Relaxed structures from a DFT study of a vacancy of In beside an adatom of H in free-standing monolayer InSe

They can include metastable forms and reference structures, such as a clean host or a free molecule. Learned potentials proposed many of the starting structures, and made any amorphous part.

A slab (HIn71Se72, charge +2), relaxed in r2SCAN+rVV10:
144
Lattice="24.0428 0 0 -12.0214 20.8217 0 0 0 21" pbc="T T F"
H -9.227 19.049 6.971
Se 4.249 2.263 7.762
Se 2.006 6.094 7.944
Se 8.127 2.305 8.04
Se 6.074 5.855 8.005
Se -10.07 19.613 8.037
Se -5.935 19.617 8
Se 10.074 5.795 8.139
Se 4.051 9.379 8.133
Se -8.013 16.141 8.12
Se -3.963 16.171 8.143
Se -1.907 19.652 8.143
Se 12.126 2.301 8.189
Se 14.078 5.758 8.231
Se 16.044 9.223 8.233
Se -0.003 9.285 8.191
Se 8.044 9.314 8.167
Se 12.032 9.265 8.208
Se -5.998 12.689 8.199
Se -1.977 12.728 8.204
Se 13.994 12.736 8.237
Se 2.051 12.786 8.225
Se 0.078 16.213 8.227
Se -1.98 5.656 8.321
Se 18.093 5.707 8.348
Se -3.985 9.202 8.256
Se 6.077 12.843 8.279
Se 10.007 12.778 8.291
Se 11.894 16.255 8.337
Se 2.151 19.678 8.314
Se 16.163 2.277 8.37
Se 4.13 16.278 8.376
In 2.293 3.669 8.512
Se 8.141 16.385 8.491
Se 20.266 2.222 8.552
Se 6.285 19.723 8.569
In 6.156 3.534 9.237
In -7.953 20.788 9.176
In 4.136 7.054 9.322
In -3.952 20.807 9.33
In 10.097 3.472 9.4
In 8.074 6.978 9.384
In -5.99 17.323 9.361
In -1.971 17.346 9.443
In 14.049 17.256 9.43
In 14.088 3.459 9.532
In 12.059 6.941 9.467
In 16.048 6.923 9.539
In -0.044 7.003 9.482
In -2.006 10.437 9.503
In 10.04 10.428 9.5
In 14.034 10.401 9.496
In 18.038 10.39 9.505
In 2.019 10.459 9.454
In 6.066 10.488 9.468
In 16.043 13.846 9.47
In -3.998 13.876 9.461
In 0.018 13.9 9.498
In 0.068 20.818 9.482
In -3.986 6.934 9.592
In 4.037 13.922 9.565
In 12.021 13.889 9.566
In 8.061 13.973 9.62
In 2.045 17.363 9.579
In 18.132 3.428 9.682
In 4.118 20.807 9.682
In 6.077 17.387 9.786
Se 10.697 20.062 9.785
Se 0.619 2.516 10.008
In -2.067 3.626 9.968
In 10.122 17.349 9.969
In 20.123 0.086 10.09
In -8.112 20.779 11.934
In 5.971 3.491 12.014
In 3.995 6.901 12.097
In -6.053 17.337 12.148
In -4.078 20.807 12.114
In 9.977 3.46 12.185
In 8.003 6.931 12.174
In 1.976 10.407 12.237
In -4.033 13.888 12.248
In 13.964 17.249 12.212
In -2.041 17.349 12.228
In 13.969 3.465 12.316
In 12.005 6.93 12.255
In 15.995 6.943 12.324
In -0.112 6.963 12.266
In -2.035 10.432 12.29
In 5.984 10.37 12.252
In 10.005 10.386 12.286
In 14.013 10.391 12.284
In 18.004 10.418 12.292
In -0.027 13.88 12.285
In 3.972 13.855 12.349
In 16.011 13.87 12.261
In 11.539 20.561 12.252
In -0.062 20.816 12.266
In 1.627 3.273 12.372
In 20.007 6.96 12.391
In 7.965 13.832 12.41
In 12.009 13.846 12.359
In 1.954 17.337 12.362
In 17.965 3.453 12.48
In 3.936 20.789 12.468
In 5.96 17.312 12.573
In 21.782 3.507 12.726
In 9.908 17.168 12.721
In 7.816 20.813 12.844
Se 3.884 2.283 13.162
Se -10.198 19.715 13.165
Se 1.944 5.669 13.302
Se -6.164 19.705 13.329
Se 7.889 2.311 13.363
Se 5.957 5.729 13.38
Se 11.924 2.311 13.534
Se 9.965 5.759 13.476
Se 3.956 9.147 13.458
Se -0.012 9.25 13.537
Se 7.981 9.197 13.514
Se -6.027 12.743 13.543
Se -8.03 16.22 13.489
Se -4.074 16.227 13.482
Se -2.125 19.681 13.472
Se -0.262 2.026 13.641
Se 13.98 5.783 13.577
Se 17.991 5.819 13.649
Se 12.005 9.228 13.553
Se -4.029 9.296 13.594
Se 16.012 9.259 13.58
Se 5.947 12.625 13.61
Se -2.041 12.741 13.553
Se 1.952 12.677 13.569
Se 10.008 12.67 13.618
Se 14.043 12.696 13.571
Se -0.086 16.186 13.571
Se 1.87 19.652 13.638
Se 15.918 2.318 13.683
Se 3.896 16.127 13.696
Se 12.114 16.122 13.721
Se -2.012 5.9 13.763
Se 7.878 16.029 13.892
Se 5.795 19.587 13.936
Se 19.836 2.366 14.029
Se 9.867 19.525 13.954

A slab (HIn71Se72, charge +2), relaxed in rev-vdW-DF2:
144
Lattice="24.2958 0 0 -12.1479 21.0408 0 0 0 21" pbc="T T F"
H -9.341 19.251 6.941
Se 4.295 2.29 7.737
Se 2.025 6.157 7.924
Se 8.208 2.331 8.022
Se 6.142 5.919 7.988
Se -10.188 19.821 8.025
Se -6 19.825 7.983
Se 10.181 5.857 8.119
Se 8.131 9.412 8.148
Se 4.093 9.473 8.116
Se -8.097 16.309 8.101
Se -4.006 16.341 8.124
Se -1.93 19.859 8.123
Se 12.251 2.327 8.169
Se 14.226 5.82 8.211
Se -4.028 9.301 8.238
Se 16.212 9.321 8.215
Se -0.002 9.381 8.173
Se 12.16 9.363 8.188
Se -6.061 12.823 8.18
Se -1.998 12.861 8.186
Se 2.072 12.919 8.206
Se 14.142 12.869 8.217
Se 0.078 16.383 8.207
Se 16.331 2.302 8.349
Se -2.004 5.718 8.307
Se 18.281 5.77 8.327
Se 10.114 12.912 8.27
Se 6.142 12.977 8.259
Se 12.018 16.425 8.32
Se 2.173 19.885 8.293
Se 4.173 16.448 8.355
Se 20.478 2.246 8.54
In 2.304 3.7 8.494
Se 8.231 16.559 8.476
Se 6.352 19.931 8.55
In 6.217 3.574 9.236
In -8.041 21.01 9.168
In 4.18 7.124 9.319
In -3.995 21.027 9.326
In 10.201 3.51 9.394
In 8.162 7.053 9.38
In 14.197 17.432 9.425
In -6.054 17.504 9.358
In -1.992 17.529 9.437
In 14.235 3.497 9.527
In 12.186 7.015 9.463
In 16.216 6.997 9.535
In -0.046 7.075 9.48
In -2.027 10.545 9.499
In 10.147 10.538 9.495
In 14.182 10.511 9.492
In 18.227 10.5 9.502
In 2.041 10.568 9.451
In 6.13 10.597 9.462
In -4.04 14.021 9.457
In 0.019 14.046 9.493
In 16.211 13.991 9.466
In 0.067 21.038 9.475
In -4.032 7.008 9.589
In 12.148 14.033 9.562
In 4.081 14.069 9.559
In 8.148 14.119 9.613
In 2.067 17.546 9.572
In 18.321 3.467 9.677
In 4.162 21.028 9.675
In 6.141 17.57 9.778
Se 10.819 20.284 9.776
Se 0.629 2.519 10.015
In -2.087 3.665 9.973
In 10.233 17.539 9.973
In 20.338 0.087 10.092
In 6.031 3.525 12.035
In -8.202 21.001 11.951
In 4.036 6.975 12.117
In -4.12 21.027 12.131
In 10.083 3.498 12.201
In 8.089 7.004 12.192
In 14.114 17.433 12.23
In -6.117 17.519 12.166
In -2.062 17.531 12.244
In 14.117 3.502 12.333
In -0.109 7.035 12.286
In 12.132 7.004 12.272
In 16.163 7.017 12.342
In -2.056 10.54 12.308
In 1.998 10.516 12.255
In 6.049 10.48 12.268
In 10.112 10.495 12.303
In 14.161 10.5 12.301
In 18.194 10.527 12.31
In -4.075 14.034 12.266
In -0.027 14.026 12.301
In 16.18 14.014 12.278
In 11.67 20.779 12.269
In -0.062 21.035 12.281
In 1.656 3.313 12.388
In 20.214 7.034 12.41
In 4.015 14.001 12.364
In 8.052 13.977 12.424
In 12.135 13.988 12.376
In 1.976 17.519 12.377
In 18.154 3.493 12.496
In 3.979 21.011 12.483
In 6.021 17.494 12.587
In 10.016 17.358 12.749
In 22.025 3.542 12.756
In 7.904 21.028 12.869
Se 3.928 2.302 13.206
Se -10.301 19.919 13.207
Se 1.966 5.731 13.344
Se 7.974 2.335 13.395
Se 6.021 5.789 13.412
Se -6.23 19.913 13.357
Se 10.071 5.82 13.508
Se 4 9.245 13.491
Se 8.066 9.294 13.546
Se -8.114 16.389 13.521
Se -4.116 16.397 13.514
Se -2.145 19.888 13.503
Se 12.051 2.336 13.564
Se 14.127 5.844 13.61
Se -0.011 9.347 13.57
Se 12.132 9.325 13.585
Se -4.071 9.394 13.627
Se 16.181 9.357 13.613
Se 1.974 12.811 13.601
Se 6.012 12.76 13.64
Se 14.191 12.829 13.603
Se -6.089 12.876 13.576
Se -2.061 12.874 13.585
Se -0.086 16.357 13.601
Se -0.25 2.048 13.677
Se 16.087 2.344 13.715
Se 18.179 5.881 13.685
Se 10.114 12.802 13.651
Se 3.939 16.298 13.727
Se 1.893 19.86 13.667
Se -2.034 5.965 13.796
Se 12.244 16.289 13.752
Se 7.962 16.2 13.921
Se 9.982 19.739 13.996
Se 5.857 19.793 13.967
Se 20.047 2.392 14.059

A slab (HIn71Se72, charge +1, net moment 1 μB), relaxed in r2SCAN+rVV10:
144
Lattice="24.0428 0 0 -12.0214 20.8217 0 0 0 21" pbc="T T F"
Se 4.069 2.39 7.135
Se -7.918 16.092 7.109
Se -5.869 19.625 7.107
Se 8.064 2.317 7.307
Se 2.013 5.823 7.306
Se 6.028 5.809 7.344
Se -5.971 12.668 7.318
Se 14.027 12.693 7.328
Se 11.934 16.139 7.256
Se -3.933 16.157 7.273
Se -9.964 19.631 7.252
Se -1.919 19.659 7.321
Se 12.07 2.308 7.38
Se 18.061 5.745 7.445
Se 10.037 5.782 7.361
Se 14.05 5.762 7.406
Se -3.976 9.208 7.394
Se 0.016 9.247 7.391
Se 12.025 9.236 7.368
Se 16.048 9.22 7.375
Se 4.021 9.273 7.374
Se 8.021 9.254 7.368
Se -1.962 12.696 7.356
Se 2.035 12.733 7.386
Se 6.025 12.737 7.4
Se 10 12.704 7.378
Se 0.062 16.188 7.363
Se 4.064 16.215 7.445
Se 2.088 19.668 7.433
Se 16.084 2.293 7.465
Se 8.038 16.225 7.455
Se 6.133 19.677 7.534
Se 20.092 2.261 7.623
Se -1.959 5.716 7.55
Se 0.123 2.127 7.762
Se 10.26 19.732 7.914
In 4.17 0.023 8.298
In 14.096 17.204 8.328
In -5.985 17.334 8.436
In -7.981 13.862 8.543
In -3.966 20.798 8.535
In 2.208 3.544 8.608
In 6.037 3.462 8.55
In 10.045 3.465 8.626
In 8.033 6.94 8.637
In 4.021 6.952 8.623
In -5.994 10.387 8.643
In 14.034 10.39 8.629
In -3.983 13.864 8.587
In 0.02 13.88 8.647
In 12.029 13.858 8.602
In -1.969 17.341 8.591
In 14.044 3.458 8.694
In 12.031 6.93 8.655
In 16.037 6.93 8.685
In 20.032 6.937 8.722
In 0.081 6.961 8.69
In -1.988 10.405 8.664
In 2.022 10.422 8.659
In 6.03 10.412 8.657
In 10.024 10.391 8.652
In 4.026 13.882 8.687
In 8.027 13.875 8.682
In 2.029 17.346 8.692
In 0.042 20.818 8.656
In -1.918 3.411 8.802
In 18.03 3.476 8.782
In 10.075 17.245 8.768
In 6.043 17.343 8.77
In 4.064 20.811 8.754
In 8.061 20.795 8.931
In -11.585 20.654 9.062
In 3.978 0.074 11.058
In 13.957 17.283 11.087
In -6.057 17.371 11.226
In 5.959 3.436 11.345
In -8.039 13.94 11.335
In -4.088 20.805 11.325
In 2.015 3.51 11.375
In 9.991 3.459 11.41
In 3.984 6.925 11.416
In 8.004 6.923 11.421
In 12.004 6.935 11.442
In -2.015 10.435 11.449
In 2.005 10.425 11.445
In 6.008 10.39 11.442
In 10.015 10.394 11.438
In 14.018 10.411 11.413
In 18.006 10.451 11.429
In -4.025 13.902 11.37
In -0.012 13.891 11.433
In 12.024 13.875 11.394
In -2.029 17.355 11.374
Se -10.576 19.921 11.432
In -0.046 20.819 11.44
In 13.99 3.466 11.481
In 0.042 6.983 11.473
In 16.003 6.958 11.472
In 19.971 7.009 11.501
In 8 13.846 11.471
In 4.001 13.874 11.473
In 10.004 17.233 11.543
In 1.98 17.345 11.476
In 3.97 20.816 11.542
In 17.959 3.506 11.562
In 5.999 17.337 11.557
In 19.953 0.009 11.687
In 21.966 3.551 11.703
Se -0.066 2.037 11.962
Se -8.094 16.316 12.527
Se -6.193 19.675 12.503
Se 3.952 2.213 12.597
Se 7.957 2.28 12.623
Se 14.045 12.747 12.647
Se -6.052 12.795 12.649
Se -4.092 16.242 12.59
Se -2.099 19.666 12.648
Se 11.972 2.305 12.723
Se 5.985 5.732 12.654
Se 1.999 5.758 12.743
Se 9.997 5.763 12.703
Se 14.003 5.789 12.738
Se 3.997 9.23 12.707
Se 8.011 9.231 12.713
Se -4.035 9.324 12.746
Se -0.004 9.289 12.737
Se 12.026 9.254 12.709
Se 16.017 9.283 12.717
Se 1.982 12.73 12.729
Se 5.999 12.693 12.742
Se 10.042 12.72 12.706
Se -2.039 12.761 12.694
Se -0.056 16.203 12.707
Se 12.132 16.204 12.674
Se 15.973 2.314 12.811
Se 18.001 5.83 12.8
Se -2.013 5.904 12.77
Se 7.994 16.133 12.824
Se 3.972 16.177 12.775
Se 1.937 19.658 12.757
Se 19.965 2.363 12.888
Se 5.936 19.635 12.892
Se 10.019 19.608 12.873
H 9.122 19.041 13.893

A slab (HIn71Se72, charge +1, net moment 1 μB), relaxed in rev-vdW-DF2:
144
Lattice="24.2958 0 0 -12.1479 21.0408 0 0 0 21" pbc="T T F"
H -9.185 19.325 7.081
Se -8.04 16.296 8.102
Se -10.097 19.852 8.13
Se -5.986 19.853 8.098
Se 8.117 2.345 8.214
Se 4.032 2.412 8.205
Se 10.131 5.848 8.246
Se 12.148 9.344 8.249
Se -6.041 12.81 8.228
Se 14.174 12.839 8.221
Se -4.003 16.337 8.2
Se 12.073 16.342 8.21
Se -1.966 19.866 8.226
Se 12.181 2.335 8.254
Se 16.251 2.323 8.338
Se 14.195 5.832 8.268
Se 18.26 5.806 8.338
Se 6.072 5.867 8.252
Se -4.015 9.29 8.303
Se 0.009 9.305 8.321
Se 4.042 9.341 8.284
Se 16.215 9.325 8.257
Se 8.095 9.355 8.257
Se -1.994 12.827 8.262
Se 2.044 12.848 8.289
Se 6.082 12.872 8.289
Se 10.103 12.851 8.261
Se 0.043 16.355 8.263
Se 4.096 16.382 8.326
Se 2.096 19.872 8.304
Se 20.315 2.297 8.388
Se -1.977 5.732 8.369
Se 1.986 5.787 8.369
Se 8.131 16.428 8.374
Se 6.197 19.885 8.374
Se 0.028 1.845 9.319
Se 10.568 20.094 9.322
In 4.178 0.023 9.364
In 14.214 17.407 9.37
In -6.05 17.52 9.425
In 12.187 0.001 9.549
In 6.107 3.522 9.509
In 10.144 3.506 9.524
In 8.112 7.019 9.544
In 12.161 7.006 9.543
In 10.126 10.506 9.548
In 14.183 10.502 9.53
In -8.071 13.993 9.485
In -4.03 14.009 9.518
In 12.151 13.993 9.519
In -1.999 17.526 9.517
In -4.007 21.033 9.48
In 14.191 3.502 9.572
In -4.011 6.968 9.625
In 4.058 7.009 9.576
In 16.209 7 9.573
In -6.056 10.486 9.551
In -2.015 10.507 9.586
In 2.028 10.515 9.587
In 6.079 10.518 9.562
In 0.012 14.021 9.564
In 4.056 14.027 9.591
In 8.107 14.025 9.585
In 2.041 17.532 9.588
In 4.108 21.03 9.628
In 2.098 3.488 9.685
In 18.261 3.484 9.654
In -0.017 6.997 9.657
In 10.177 17.48 9.696
In 6.082 17.556 9.664
In 20.234 0.055 9.816
In 22.214 3.492 9.813
In 23.986 0.176 11.631
In 4.052 0.033 12.146
In -6.095 17.546 12.236
In 14.142 17.512 12.152
In 6.079 3.514 12.32
In 10.117 3.507 12.333
In 14.169 10.525 12.339
In -4.061 14.039 12.326
In 12.143 14.021 12.33
In -8.114 14.06 12.298
In -2.041 17.538 12.325
In -4.086 21.037 12.292
In 12.12 0.005 12.357
In 14.149 3.514 12.379
In -4.06 7.04 12.441
In 4.05 7.025 12.387
In 8.101 7.017 12.352
In 12.143 7.016 12.352
In 16.179 7.03 12.38
In -2.038 10.542 12.393
In 2.019 10.53 12.394
In 6.073 10.521 12.372
In 10.122 10.517 12.357
In 18.203 10.541 12.359
In -0.012 14.034 12.372
In 4.038 14.027 12.398
In 8.089 14.023 12.396
In 1.999 17.534 12.395
In 4.021 21.036 12.443
In 1.993 3.52 12.521
In 18.197 3.52 12.47
In -0.043 7.037 12.468
In 6.034 17.558 12.475
In 10.095 17.55 12.529
In 20.097 0.078 12.605
In 22.128 3.596 12.602
Se -10.412 20.039 12.96
Se -0.085 2.194 13.494
Se -8.148 16.442 13.533
Se -6.165 19.877 13.53
Se 10.205 20.017 13.498
Se 4.074 2.271 13.596
Se 8.082 2.321 13.601
Se 6.076 5.829 13.641
Se 10.116 5.838 13.635
Se 12.15 9.358 13.639
Se -6.104 12.903 13.612
Se 10.137 12.862 13.648
Se 14.18 12.879 13.607
Se -4.102 16.396 13.58
Se 12.219 16.377 13.609
Se -2.08 19.876 13.609
Se 12.117 2.339 13.651
Se 16.146 2.346 13.707
Se 2.021 5.878 13.721
Se 14.155 5.854 13.663
Se 18.19 5.884 13.707
Se 8.1 9.348 13.653
Se -4.076 9.399 13.683
Se -0.01 9.392 13.706
Se 4.051 9.357 13.675
Se 16.182 9.376 13.653
Se -2.053 12.89 13.657
Se 2.007 12.867 13.68
Se 6.069 12.851 13.679
Se -0.043 16.373 13.658
Se 4.008 16.353 13.71
Se 8.067 16.351 13.735
Se 1.969 19.872 13.684
Se -2.053 5.937 13.838
Se 5.978 19.851 13.842
Se 20.144 2.397 13.919

A slab (HIn71Se72), relaxed in rev-vdW-DF2:
144
Lattice="24.2958 0 0 -12.1479 21.0408 0 0 0 21" pbc="T T F"
H -9.158 19.319 7.129
Se -8.053 16.301 8.111
Se -5.995 19.864 8.113
Se 4.024 2.427 8.173
Se 8.103 2.356 8.246
Se -6.049 12.813 8.235
Se 14.16 12.844 8.244
Se -4.012 16.343 8.208
Se 12.058 16.341 8.172
Se -10.088 19.852 8.159
Se -1.973 19.873 8.236
Se 12.171 2.342 8.27
Se 16.242 2.325 8.341
Se 20.306 2.304 8.345
Se -1.976 5.762 8.345
Se 1.986 5.796 8.319
Se 14.186 5.836 8.287
Se 18.256 5.812 8.34
Se 6.057 5.867 8.295
Se 10.121 5.854 8.271
Se -4.023 9.299 8.308
Se 0.008 9.306 8.34
Se 4.041 9.337 8.315
Se 12.138 9.349 8.271
Se 16.206 9.329 8.27
Se 8.09 9.356 8.281
Se -1.999 12.831 8.269
Se 2.04 12.849 8.298
Se 6.082 12.873 8.315
Se 10.095 12.861 8.293
Se 0.036 16.357 8.27
Se 4.092 16.381 8.34
Se 8.12 16.422 8.317
Se 2.084 19.876 8.308
Se 6.171 19.871 8.345
Se 0.048 1.902 9.175
Se 10.526 20.047 9.172
In 4.173 0.068 9.381
In 14.175 17.392 9.379
In -6.067 17.529 9.428
In 6.059 3.507 9.535
In 10.134 3.51 9.546
In 14.175 10.509 9.546
In -8.079 14.002 9.492
In -4.036 14.013 9.521
In 12.14 14.038 9.533
In -2.007 17.53 9.521
In -4.017 21.037 9.493
In 12.181 0.004 9.559
In 14.19 3.501 9.583
In 18.278 3.474 9.638
In -4.002 6.966 9.621
In 4.012 6.991 9.599
In 8.096 7.02 9.572
In 12.152 7.011 9.563
In 16.211 7.001 9.582
In -2.018 10.506 9.591
In 2.025 10.517 9.602
In 6.073 10.521 9.586
In 10.116 10.519 9.571
In 18.235 10.49 9.558
In 0.009 14.022 9.569
In 4.053 14.029 9.602
In 8.1 14.071 9.598
In 2.04 17.535 9.591
In 4.114 21.024 9.621
In 2.1 3.512 9.707
In 0.004 6.975 9.655
In 6.109 17.549 9.655
In 10.154 17.466 9.705
In 20.252 0.034 9.75
In 22.243 3.487 9.752
In 23.959 0.194 11.455
In 4.037 0.074 12.164
In 14.102 17.509 12.162
In -6.109 17.554 12.235
In 8.054 -0.002 12.303
In -4.064 14.04 12.327
In -8.119 14.068 12.302
In 12.141 14.069 12.349
In -2.044 17.541 12.327
In 12.122 0.007 12.365
In 6.034 3.492 12.351
In 10.111 3.509 12.351
In 14.156 3.51 12.387
In -4.043 7.028 12.434
In 4.007 7.003 12.414
In 8.087 7.016 12.377
In 12.139 7.019 12.371
In 16.186 7.026 12.387
In -2.037 10.535 12.396
In 2.016 10.53 12.407
In 6.069 10.523 12.392
In 10.115 10.529 12.376
In 14.165 10.53 12.351
In 18.203 10.54 12.364
In -0.012 14.034 12.377
In 4.037 14.03 12.407
In 8.087 14.07 12.413
In 2.005 17.538 12.396
In 4.041 21.029 12.435
In 20.12 0.062 12.535
In 2.042 3.545 12.483
In 18.223 3.506 12.453
In 22.154 3.586 12.537
In -0.013 7.003 12.47
In 6.077 17.55 12.47
In 10.098 17.501 12.481
Se -10.449 20.06 12.87
Se -0.061 2.174 13.391
Se 10.236 20.007 13.391
Se -8.157 16.449 13.529
Se -6.175 19.88 13.529
Se 8.078 2.322 13.61
Se -6.106 12.904 13.614
Se 14.176 12.884 13.609
Se -4.108 16.399 13.576
Se -2.079 19.876 13.615
Se 4.065 2.266 13.678
Se 12.12 2.34 13.66
Se 16.162 2.342 13.697
Se 6.062 5.825 13.651
Se 10.113 5.84 13.654
Se 14.158 5.853 13.67
Se 18.2 5.873 13.697
Se -4.077 9.391 13.681
Se -0.014 9.377 13.699
Se 4.046 9.355 13.685
Se 8.098 9.352 13.674
Se 12.147 9.363 13.654
Se 16.182 9.374 13.659
Se -2.055 12.889 13.656
Se 2.003 12.871 13.69
Se 6.07 12.86 13.685
Se 10.134 12.878 13.65
Se -0.042 16.376 13.657
Se 4.02 16.364 13.699
Se 12.217 16.387 13.675
Se 1.978 19.876 13.682
Se -2.045 5.915 13.82
Se 2.014 5.869 13.795
Se 8.072 16.362 13.795
Se 6.003 19.854 13.819
Se 20.175 2.379 13.871

A slab (HIn71Se72, charge -1, net moment 1 μB), relaxed in r2SCAN+rVV10:
144
Lattice="24.0428 0 0 -12.0214 20.8217 0 0 0 21" pbc="T T F"
H -9.063 19.099 7.28
Se 4.018 2.34 8.21
Se -1.994 5.78 8.243
Se 2.004 5.818 8.219
Se -10.026 19.662 8.245
Se -6.002 19.672 8.246
Se 8.023 2.323 8.262
Se 12.034 2.316 8.276
Se 16.052 2.302 8.309
Se 20.05 2.281 8.264
Se 6.007 5.799 8.276
Se 10.019 5.788 8.276
Se 14.032 5.777 8.283
Se 18.046 5.767 8.296
Se -4.007 9.246 8.278
Se 16.028 9.245 8.277
Se -0.001 9.263 8.283
Se 4.012 9.27 8.283
Se 8.013 9.26 8.28
Se 12.016 9.253 8.282
Se -6.011 12.717 8.269
Se -2.003 12.731 8.274
Se 2.008 12.737 8.284
Se 6.018 12.74 8.303
Se 10.004 12.731 8.307
Se 14.014 12.718 8.279
Se -8.022 16.181 8.255
Se -4.011 16.199 8.266
Se 0.008 16.201 8.281
Se 4.027 16.209 8.322
Se 8.015 16.219 8.287
Se 11.984 16.186 8.263
Se -1.987 19.668 8.268
Se 2.034 19.67 8.298
Se 6.068 19.657 8.303
Se 0.034 2.082 8.593
Se 10.348 19.812 8.936
In 8.023 0.008 9.529
In 4.038 0.066 9.528
In -1.946 3.428 9.515
In 1.968 3.479 9.497
In 5.993 3.47 9.528
In 10.024 3.47 9.545
In -3.971 6.915 9.55
In 0.001 6.918 9.531
In 3.976 6.937 9.542
In -2.007 10.411 9.549
In 18.036 10.4 9.549
In -4.011 13.884 9.542
In 16.026 13.869 9.542
In -6.025 17.36 9.53
In -2.005 17.355 9.543
In 12.039 0.003 9.551
In 20.082 0.012 9.631
In 18.093 3.44 9.57
In 14.044 3.461 9.56
In 8.009 6.944 9.551
In 12.027 6.936 9.553
In 16.045 6.927 9.555
In 2.002 10.416 9.553
In 6.012 10.419 9.562
In 10.013 10.412 9.563
In 14.026 10.405 9.552
In 0 13.885 9.554
In 4.008 13.887 9.574
In 8.013 13.924 9.582
In 12.016 13.896 9.563
In 13.992 17.292 9.552
In 2.008 17.358 9.57
In 6.041 17.369 9.604
In 10.007 17.35 9.631
In 4.065 20.806 9.576
In 11.892 20.801 11.605
In 3.946 0.01 12.304
In 7.988 0.002 12.315
In 12.012 0.002 12.335
In 1.999 3.494 12.268
In 5.976 3.455 12.314
In 10.009 3.468 12.328
In 14.028 3.465 12.342
In 21.984 3.496 12.29
In -3.988 6.932 12.338
In -0.007 6.917 12.325
In 3.968 6.925 12.33
In 8.001 6.938 12.334
In 12.019 6.937 12.338
In 16.034 6.936 12.338
In -2.011 10.411 12.332
In 1.996 10.41 12.337
In 6.002 10.406 12.344
In 10.009 10.412 12.346
In 14.022 10.409 12.336
In 18.028 10.41 12.332
In -4.017 13.886 12.327
In -0.008 13.883 12.339
In 12.018 13.903 12.35
In 16.018 13.89 12.328
In -6.035 17.362 12.313
In -2.016 17.355 12.327
In 13.989 17.37 12.331
In 19.972 0.025 12.4
In 18.063 3.454 12.358
In 3.998 13.879 12.357
In 7.999 13.908 12.372
In 9.981 17.302 12.398
In 1.993 17.354 12.353
In 6.023 17.362 12.398
In 4.021 20.805 12.366
Se -0.026 2.185 13.306
Se -10.169 19.736 13.38
Se 10.089 19.715 13.417
Se 3.985 2.311 13.593
Se 7.999 2.314 13.588
Se 12.011 2.316 13.61
Se 16.025 2.313 13.617
Se -2 5.793 13.634
Se 1.985 5.78 13.631
Se 5.994 5.775 13.589
Se 10.01 5.781 13.606
Se 14.023 5.784 13.613
Se 18.034 5.791 13.61
Se -0.009 9.249 13.596
Se 3.997 9.246 13.608
Se 8.008 9.247 13.619
Se -4.014 9.259 13.607
Se 12.018 9.252 13.613
Se 16.025 9.254 13.61
Se -6.019 12.73 13.6
Se -2.017 12.73 13.607
Se 1.987 12.722 13.622
Se 5.999 12.712 13.628
Se 10.014 12.725 13.615
Se 14.026 12.72 13.607
Se -8.03 16.206 13.588
Se -4.028 16.204 13.592
Se -0.022 16.196 13.615
Se 3.987 16.19 13.63
Se -6.048 19.676 13.572
Se -2.026 19.67 13.595
Se 1.982 19.668 13.622
Se 20.034 2.343 13.689
Se 7.977 16.173 13.72
Se 12.038 16.182 13.66
Se 5.973 19.651 13.709
